Calculated properties

Crystal, Space group, System, Method, Remark, Ionization energy [eV]
TiZnO2Cl2, -, 2D sheet, DFT (LDA), doubtful, 7.66
CdMgTe2(11-20) slab, P3m1, 4.6 Å thick film, PBE0@PBE, -, 6.65
SnGeO4(100) slab, Cmmm, 9.7 Å thick film, hybrid DFT (HSE06), -, 8.86
PbSnTe2, R-3m, "(11-20) surface, 8.9 Å film", SCAN, -, 4.55